Calculated properties

We ran r2SCAN+rVV10 on HCl/Cu₂O(111) (2.4 molecules nm⁻² adsorbed on the clean surface) (surface area of 1.24 nm² per cell) (remark: a rebuilt layer, which a real surface needn't reach) and found that its E_VBM − E_vac for the upper half of the slab is -4.95 eV and its LUMO level of the upper half of the slab relative to vacuum is -3.60 eV. When F/4H-SiC(112̄0) at 11.2 F per nm², starting from the bare surface (surface area of 1.07 nm² per cell) is calculated with r2SCAN+rVV10 (remark: a rebuilt layer, which a real surface needn't reach; this method missed its lab check on level shifts), the E_VBM − E_vac for the upper half of the slab is -6.53 eV and the LUMO level of the upper half of the slab relative to vacuum is -5.40 eV. When α-quartz SiO2(10-10) with 7.6 vicinal silanols per nm², after adsorbing 0.8 HCl per nm² (surface area of 1.31 nm² per cell) is calculated with r2SCAN+rVV10, the E_VBM − E_vac for the upper half of the slab is -8.46 eV and the LUMO level of the upper half of the slab relative to vacuum is -1.69 eV. We ran HSE06//r2SCAN+rVV10 on β-phase Si₃N₄(101̄0) with 4.5 nm⁻² NH₂ and 4.5 nm⁻² NH, with 1.5 nm⁻² NH₂ exchanged for Br (surface area of 1.32 nm² per cell) and found that its E_VBM − E_vac for the upper half of the slab is -6.02 eV and its LUMO level of the upper half of the slab relative to vacuum is -1.01 eV. We ran HSE06//r2SCAN+rVV10 on GaN(101̄0) with one OH on each top Ga and one H on each top N, after adsorption of 4.1 HCl per nm² (surface area of 0.99 nm² per cell) (remark: a rebuilt layer, which a real surface needn't reach) and found that its E_VBM − E_vac for the upper half of the slab is -8.47 eV and its LUMO level of the upper half of the slab relative to vacuum is -4.58 eV. We ran HSE06//r2SCAN+rVV10 on (11̄02)-oriented α-phase Al₂O₃ (initially adsorbate-free) with 2 Cl substituted per O removed, at 6.6 O removed per nm² (surface area of 1.22 nm² per cell) (remark: a rebuilt layer, which a real surface needn't reach) and found that its E_VBM − E_vac for the upper half of the slab is -8.88 eV and its LUMO level of the upper half of the slab relative to vacuum is -2.72 eV. When pristine hexagonal-phase La₂O₃(0001) slab after HCl adsorption at 5.8 per nm² (surface area of 1.20 nm² per cell) is calculated with r2SCAN+rVV10 (remark: a rebuilt layer, which a real surface needn't reach), the E_VBM − E_vac for the upper half of the slab is -6.86 eV and the LUMO level of the upper half of the slab relative to vacuum is -2.79 eV.